First-principles data

Crystal, Space group, Theory, Result
InSe2Y, "R-3m, rhombohedral", r2SCAN with spin–orbit coupling, spin splitting ΔEVB 0.00 meV; spin-splitting coefficient αVB 0.00 eV Å; spin splitting ΔCB 0.00 meV; spin-splitting coefficient α for conduction electrons 0.00 eV Å
C13H8F2O, C2/c, r2SCAN with spin–orbit coupling, spin splitting ΔEVB 0.00 meV; spin-splitting coefficient αVB 0.00 eV Å; spin splitting ΔCB 0.00 meV; spin-splitting coefficient α for conduction electrons 0.00 eV Å
O4SrTe, "I41/a, tetragonal", r2SCAN with spin–orbit coupling, spin splitting ΔEVB 0.00 meV; spin-splitting coefficient αVB 0.00 eV Å; spin splitting ΔCB 0.00 meV; spin-splitting coefficient α for conduction electrons 0.00 eV Å
As6CCa10O27, "P1, triclinic", r2SCAN with spin–orbit coupling, spin splitting ΔEVB 0.00 meV; spin splitting ΔCB 0.00 meV
LiMgInO3, Imm2, r2SCAN with spin–orbit coupling, spin splitting ΔEVB 0.00 meV; spin splitting ΔCB 0.00 meV
SrGeO4H2, I-42d, r2SCAN with spin–orbit coupling, spin splitting ΔEVB 9 meV; spin splitting ΔCB 0.00 meV
C9H18S2Te, "P21, monoclinic", r2SCAN with spin–orbit coupling, spin splitting ΔEVB 15 meV; spin splitting ΔCB 48 meV; spin-splitting coefficient α for conduction electrons 0.14 eV Å
ClOTl, "Pmmn, orthorhombic", r2SCAN with spin–orbit coupling, spin splitting ΔEVB 0.00 meV; spin-splitting coefficient αVB 0.00 eV Å; spin splitting ΔCB 0.00 meV; spin-splitting coefficient α for conduction electrons 0.00 eV Å
NaClO4·H2O, "C2/c, monoclinic", r2SCAN with spin–orbit coupling, spin splitting ΔEVB 0.00 meV; spin-splitting coefficient αVB 0.00 eV Å; spin splitting ΔCB 0.00 meV; spin-splitting coefficient α for conduction electrons 0.00 eV Å
C11H8BrNO3, "P-1, triclinic", r2SCAN with spin–orbit coupling, spin splitting ΔEVB 0.00 meV; spin-splitting coefficient αVB 0.00 eV Å; spin splitting ΔCB 0.00 meV; spin-splitting coefficient α for conduction electrons 0.00 eV Å
C17H21NO, "P-1, triclinic", r2SCAN with spin–orbit coupling, spin splitting ΔEVB 0.00 meV; spin-splitting coefficient αVB 0.00 eV Å; spin splitting ΔCB 0.00 meV; spin-splitting coefficient α for conduction electrons 0.00 eV Å
C6H16CaN14O10, "P-1, triclinic", r2SCAN with spin–orbit coupling, spin splitting ΔEVB 0.00 meV; spin-splitting coefficient αVB 0.00 eV Å; spin splitting ΔCB 0.00 meV; spin-splitting coefficient α for conduction electrons 0.00 eV Å
HfO4Zr, "I41md, tetragonal", r2SCAN with spin–orbit coupling, spin splitting ΔEVB 2 meV; spin splitting ΔCB 0.00 meV
C5H6CdCl3N3O2, C2/c, r2SCAN with spin–orbit coupling, spin splitting ΔEVB 0.00 meV; spin-splitting coefficient αVB 0.00 eV Å; spin splitting ΔCB 0.00 meV; spin-splitting coefficient α for conduction electrons 0.00 eV Å
Br, "Cmce, orthorhombic", r2SCAN with spin–orbit coupling, spin splitting ΔEVB 0.00 meV; spin-splitting coefficient αVB 0.00 eV Å; spin splitting ΔCB 0.00 meV; spin-splitting coefficient α for conduction electrons 0.00 eV Å
Co4CuGaS8, "F-43m, cubic", r2SCAN with spin–orbit coupling, spin splitting ΔEVB 3 meV; spin splitting ΔCB 11 meV
AgCrO3F, C2/m, r2SCAN with spin–orbit coupling, spin splitting ΔEVB 0.00 meV; spin-splitting coefficient αVB 0.00 eV Å; spin splitting ΔCB 0.00 meV; spin-splitting coefficient α for conduction electrons 0.00 eV Å
Cs3CaSn2F9, P-3m1, r2SCAN with spin–orbit coupling, spin splitting ΔEVB 0.00 meV; spin-splitting coefficient αVB 0.00 eV Å; spin-orbit split-off energy of the conduction band 0.38 eV; spin splitting ΔCB 0.00 meV; spin-splitting coefficient α for conduction electrons 0.00 eV Å
Ba5HP3, "P63/mcm, hexagonal", r2SCAN with spin–orbit coupling, spin splitting ΔEVB 0.00 meV; spin-splitting coefficient αVB 0.00 eV Å; spin splitting ΔCB 0.00 meV; spin-splitting coefficient α for conduction electrons 0.00 eV Å
HgBeS2, Pna21, r2SCAN with spin–orbit coupling, spin splitting ΔEVB 7 meV; spin-splitting coefficient αVB 0.11 eV Å; spin splitting ΔCB 0.00 meV
CsO9P3Zn, "R3, rhombohedral", r2SCAN with spin–orbit coupling, spin splitting ΔEVB 0.00 meV; spin splitting ΔCB 0.00 meV
CaCdO4Si, "Pnma, orthorhombic", r2SCAN with spin–orbit coupling, spin splitting ΔEVB 0.00 meV; spin-splitting coefficient αVB 0.00 eV Å; spin splitting ΔCB 0.00 meV; spin-splitting coefficient α for conduction electrons 0.00 eV Å
C16H28Cl2N4PdS2, "P-1, triclinic", r2SCAN with spin–orbit coupling, spin splitting ΔEVB 0.00 meV; spin-splitting coefficient αVB 0.00 eV Å; spin splitting ΔCB 0.00 meV; spin-splitting coefficient α for conduction electrons 0.00 eV Å
Cd2P2Se6, "R-3, rhombohedral", r2SCAN with spin–orbit coupling, spin splitting ΔEVB 0.00 meV; spin-splitting coefficient αVB 0.00 eV Å; spin splitting ΔCB 0.00 meV; spin-splitting coefficient α for conduction electrons 0.00 eV Å